adsorbed SiH3Br on Mo(111)
functional: rev-vdW-DF2
minimum adsorbate–surface Si–Mo distance: 2.52 Å
minimum adsorbate–surface H–Mo distance: 1.85 Å
minimum adsorbate–surface Br–Mo distance: 2.68 Å
r_max(Si–H), adsorbate-internal bonds: 1.78 Å
Si–Br bond distance in the adsorbate: 2.49 Å

SiOH adsorbed on the Si-terminated Mo5Si3(110) surface
functional: rev-vdW-DF2
minimum adsorbate–surface Si–Mo distance: 2.40 Å
minimum Si-Si bond length between adsorbate and surface: 2.78 Å
O–H bond distance in the adsorbate: 0.97 Å
O–Si bond distance in the adsorbate: 1.65 Å

SiH2Br2 adsorbed on Mo/Si-terminated tetragonal MoSi2(110)
functional: rev-vdW-DF2
remark: a pose with a barely broken bond is lower; some starts fell apart, so it may be short-lived
minimum adsorbate–surface Si–Mo distance: 2.47 Å
minimum adsorbate–surface H–Mo distance: 1.80 Å
minimum adsorbate–surface Br–Mo distance: 2.69 Å
r_max(Br–Si), adsorbate-internal bonds: 2.61 Å
r_max(Si–H), adsorbate-internal bonds: 1.79 Å